{"formula": "amorphous multicomponent oxide with In, Ga and Zn cations in a mole ratio of 1:1:4", "case": "Zn atom (neighbours O at 1.89, 1.90 and 1.91 Å; nearest metal Ga at 3.16 Å; 2.19 Å from the defect) at an O vacancy (charge +2; the missing O was bonded to 2 In and 2 Zn; nearest metals Zn at 2.2 Å, Zn at 2.2 Å, Ga at 2.7 Å, In at 2.8 Å and In at 2.9 Å)", "xc": "r2SCAN ΔSCF", "remark": "not checked against measurements; a learned potential made the glass; without the cell's charged background, about 0.2 eV higher per unit of positive charge", "XPS chemical shift ΔE_b of the Zn 2p level relative to its mean in the defect-free film [eV]": 0.67}
{"formula": "amorphous multicomponent oxide with In, Ga and Zn cations in a mole ratio of 1:3:2", "case": "Zn atom (neighbours O at 1.96, 2.07 and 2.23 Å; H at 1.56 Å; nearest metal Zn at 2.79 Å; 1.56 Å from the defect) at interstitial H (charge -1; as H on metal; nearest metals Zn at 1.6 Å, Ga at 1.9 Å, Ga at 2.7 Å, Zn at 2.7 Å and Zn at 3.6 Å)", "xc": "HSE06 ΔSCF on r2SCAN geometries", "remark": "not checked against measurements; a learned potential made the glass; usually not the lowest form at this charge; without the cell's charged background, about 0.2 eV higher per unit of positive charge", "XPS chemical shift ΔE_b of the Zn 2p level relative to its mean in the defect-free film [eV]": 0.13}
{"formula": "a-In-Zn-O (cation ratio In:Zn = 1:5)", "case": "Zn atom (neighbours O at 1.92, 1.95 and 1.98 Å; H at 1.76 Å; nearest metal Zn at 2.73 Å; 1.76 Å from the defect) at an O vacancy holding one H (charge +1; as H on metal; the missing O was bonded to 4 Zn; nearest metals Zn at 1.9 Å, Zn at 2.0 Å, Zn at 2.0 Å, Zn at 2.6 Å and In at 3.0 Å)", "xc": "r2SCAN ΔSCF", "remark": "not checked against measurements; a learned potential made the glass; without the cell's charged background, about 0.2 eV higher per unit of positive charge", "XPS chemical shift ΔE_b of the Zn 2p level relative to its mean in the defect-free film [eV]": 0.36}
{"formula": "amorphous multicomponent oxide with In, Ga and Zn cations in a mole ratio of 4:2:3", "case": "Zn atom (neighbours O at 1.91, 1.97 and 2.14 Å; H at 1.64 Å; nearest metal In at 3.03 Å; 1.64 Å from the defect) at an O vacancy holding one H (charge -1; as H on metal; the missing O was bonded to 1 In, 1 Ga and 2 Zn; nearest metals Zn at 1.6 Å, Ga at 1.7 Å, Zn at 2.0 Å, In at 2.6 Å and Zn at 3.2 Å)", "xc": "HSE06 ΔSCF on r2SCAN geometries", "remark": "not checked against measurements; a learned potential made the glass; it may ionize in a larger cell; metals trap two of the electrons, and in HSE06 such forms are almost never as stable as charge +1; without the cell's charged background, about 0.2 eV higher per unit of positive charge", "XPS chemical shift ΔE_b of the Zn 2p level relative to its mean in the defect-free film [eV]": 0.13}